According to r2SCAN, LaNiCu [P-6m2] has an interband part of Im ε(ω) at a photon energy of 3 eV of 12 and an interband part of Im ε(ω) at a photon energy of 5 eV of 4.5.
At the r2SCAN+U level, K₂PuBr₂Cl₄ [C2/m, #12] shows a NN Pu–Cl separation of 2.60 Å, a NN Pu–Br separation of 2.77 Å and a NN K–Cl separation of 3.22 Å.
According to r2SCAN shifted to the HSE06 gap, ScAs₃O₉ [Cc, #9] has a n_b(589 nm) of 1.72, a 589 nm refractive index for polarization 48° off the c-axis of 1.73 and an index of refraction at 589 nm along a principal axis tilted 11° from a of 1.75.
According to r2SCAN, HfTi2Ni3PdAs4 [Pm] (remark: metallic, and in good metals electrons carry most of the heat) has a bulk-to-shear modulus ratio of 2.23, a longitudinal acoustic velocity of 5.30 km s⁻¹, a transverse speed of sound of 2.81 km s⁻¹, a v_m of 3.14 km s⁻¹, a Debye temperature θ_D of 375 K and a glass limit of κ_lat of 0.98 W/(m K).
According to r2SCAN, Zn₃FeCr₈S₁₆ [R3m, #160] has an electron DOS mass m_de of 4.2 m_0, an effective conduction band density of states (300 K) of 2.2e+20 cm^-3, a gap to the next-higher conduction band in the same spin channel of 0.00 eV, an energy of the opposite-spin conduction band minimum above the CBM of 0.03 eV, a m_h of 4.4 m_0 and a hole density-of-states effective mass of 4.2 m_0.
At the r2SCAN level, BaIn₂Ge₂ [Pnma, #62] shows a 5d-projected local density of states at the Fermi level per eV per barium atom of 0.055, a 5s-projected local density of states at the Fermi level per eV per indium atom of 0.020, a 5p-projected local density of states at the Fermi level per eV per indium atom of 0.034, a 4s-projected local density of states at the Fermi level per eV per germanium atom of 0.012 and a 4p-projected local density of states at the Fermi level per eV per germanium atom of 0.11.
According to r2SCAN, Hf₂Co₃Si [P6₃/mmc, #194] has a spectral width of the hyperbolic regime of 0.00 eV and an avg. Im ε_inter for λ from 800 to 2500 nm of 44.
At the r2SCAN+SOC level, AcVO₄ [I4₁/amd, #141] shows a valence-band spin splitting Δ_v of 0.00 meV, a valence-band spin-splitting coefficient α of 0.00 eV Å, a CB spin splitting of 0.00 meV and a linear spin-splitting coefficient of the conduction band of 0.00 eV Å.